MoWSe6 (Amm2) by r²SCAN+rVV10 => mean distance from W to its 5 nearest neighbours 2.465 Å